Computed values

Rb2PtC2 (rubidium platinum carbide) in P-3m1, trigonal / HSE / E_f -0.10 eV per atom
filled beta-Mn-type Pd2Mo3N(2 1 1) surface / r²SCAN / E_surf 2.59 J m⁻²
MgIn2GeN4 in I-42m / phonons at Γ and the response to a field (r²SCAN+rVV10) / static permittivity entered in the AMSET transport calculation 10.6 / effective PO phonon energy ħω_PO 75 meV
ZnInGaTe4 in I-4 / strained cells' stresses (r²SCAN+rVV10) / longitudinal modulus used as AMSET input 62 GPa
Ca2Co12P7 (calcium cobalt phosphide) in P-6, hexagonal / r²SCAN / crystallographic density D_x 6.72 g/cc / energy above the lowest-energy combination of other phases -25 meV/atom / E_coh per atom 4.66 eV per atom / DOS at the Fermi level 0.23 per eV per atom
PdSrTeO6 in P312, trigonal / r²SCAN / E_f -1.52 eV per atom
LaTeCl in P4/nmm, tetragonal / HSE06+D3 / E_f -2.33 eV per atom
intermetallic Dy5Ru2Bi in I4/mcm, tetragonal / r²SCAN (remark: 4f moments left out) / net spin moment 0.00 Bohr magnetons per atom